Crystal  Space group  Theory  Separation of the two highest valence bands in the VBM spin channel [eV]
Tl2VCl3F  Immm  r2SCAN+U+rVV10  0.00
AgSc2PuO8  #12  r2SCAN meta-GGA  0.06
Na2HgNiF7  Imma  r2SCAN+U  0.00
ZnCoPdO4  Imma  r2SCAN+U  0.12
Ca2MnWN4  #31  r2SCAN meta-GGA  0.00
Ag3FeV2O8  #15  r2SCAN+U  0.00
EuFeP2O7  #2  r2SCAN+U  0.00
EuHfSi2O7  #5  r2SCAN meta-GGA  0.01